Computed values

DD-PBE0 on HSE06 geometries gives substitutional C on the O site next to substitutional C on the O site in quartz (SiO2) [P3221, trigonal] (charge -1, spin 1/2, about C1 symmetry, nucleus: O with 2 Si at 1.59 to 1.63 Å, 3.66 Å from the atom with the most spin) a ¹⁷O Fermi contact term of -22.6 MHz, a uniaxial hyperfine constant b of the oxygen-17 nucleus (A∥ = a + 2b) of -1.63 MHz, an e²qQ/h for ¹⁷O of -5.56 MHz and a net spin within the atom's Voronoi cell of 0.015 electrons.